HSE06 gives AgMg2AlTe4 (I-42m) a valence band complexity factor N_v*K* from HSE06 of 0.8, a smallest eigenvalue of the HSE06 hole effective mass tensor of 0.66 m_e, a largest eigenvalue of the HSE06 hole effective mass tensor of 0.95 m_e, a minimum same-k energy spacing between the topmost valence band and the next near the valence band maximum in HSE06 of 0.05 eV, an assured HSE06 complexity factor for holes of 0.8 and an assured valence-band density of states effective mass at the HSE06 level of 0.74 m_e.
HSE06 predicts that Tl2MgSiSe4 (I-42m) has a valence band complexity factor N_v*K* from HSE06 of 3.0, a smallest eigenvalue of the HSE06 hole effective mass tensor of 0.40 m_e, a largest eigenvalue of the HSE06 hole effective mass tensor of 2.85 m_e, a minimum same-k energy spacing between the topmost valence band and the next near the valence band maximum in HSE06 of 0.57 eV, an assured HSE06 complexity factor for holes of 3.0 and an assured valence-band density of states effective mass at the HSE06 level of 1.18 m_e.
HSE06 gives wurtzite-kesterite Ag2ZnSiS4 a valence band complexity factor N_v*K* from HSE06 of 0.9, a smallest eigenvalue of the HSE06 hole effective mass tensor of 0.91 m_e, a largest eigenvalue of the HSE06 hole effective mass tensor of 1.60 m_e, a minimum same-k energy spacing between the topmost valence band and the next near the valence band maximum in HSE06 of 0.04 eV, an assured HSE06 complexity factor for holes of 0.9 and an assured valence-band density of states effective mass at the HSE06 level of 1.01 m_e.
HSE06 gives HgZn2Te2S (Cmc21) a valence band complexity factor N_v*K* from HSE06 of 1.0, a smallest eigenvalue of the HSE06 hole effective mass tensor of 0.29 m_e, a largest eigenvalue of the HSE06 hole effective mass tensor of 1.34 m_e, a minimum same-k energy spacing between the topmost valence band and the next near the valence band maximum in HSE06 of 0.12 eV, an assured HSE06 complexity factor for holes of 1.0 and an assured valence-band density of states effective mass at the HSE06 level of 0.41 m_e.
HSE06 predicts that Ag2HgSiTe4 (I-42m) has a valence band complexity factor N_v*K* from HSE06 of 0.7, a smallest eigenvalue of the HSE06 hole effective mass tensor of 0.47 m_e, a largest eigenvalue of the HSE06 hole effective mass tensor of 0.49 m_e, a minimum same-k energy spacing between the topmost valence band and the next near the valence band maximum in HSE06 of 0.06 eV, an assured HSE06 complexity factor for holes of 0.7 and an assured valence-band density of states effective mass at the HSE06 level of 0.36 m_e.
HSE06 gives LaGeS3 (P21/c) a valence band complexity factor N_v*K* from HSE06 of 1.0, a smallest eigenvalue of the HSE06 hole effective mass tensor of 0.73 m_e, a largest eigenvalue of the HSE06 hole effective mass tensor of 1.69 m_e, a minimum same-k energy spacing between the topmost valence band and the next near the valence band maximum in HSE06 of 0.30 eV, an assured HSE06 complexity factor for holes of 1.0 and an assured valence-band density of states effective mass at the HSE06 level of 1.12 m_e.
HSE06 predicts that wurtzite GaAs (P63mc) has a valence band complexity factor N_v*K* from HSE06 of 0.8, a smallest eigenvalue of the HSE06 hole effective mass tensor of 0.30 m_e, a largest eigenvalue of the HSE06 hole effective mass tensor of 0.83 m_e, a minimum same-k energy spacing between the topmost valence band and the next near the valence band maximum in HSE06 of 0.10 eV, an assured HSE06 complexity factor for holes of 0.8 and an assured valence-band density of states effective mass at the HSE06 level of 0.33 m_e.
HSE06 gives HgGa4Sb4Te (R3m) a valence band complexity factor N_v*K* from HSE06 of 1.0, a smallest eigenvalue of the HSE06 hole effective mass tensor of 0.17 m_e, a largest eigenvalue of the HSE06 hole effective mass tensor of 0.69 m_e, a minimum same-k energy spacing between the topmost valence band and the next near the valence band maximum in HSE06 of 0.09 eV, an assured HSE06 complexity factor for holes of 1.0 and an assured valence-band density of states effective mass at the HSE06 level of 0.22 m_e.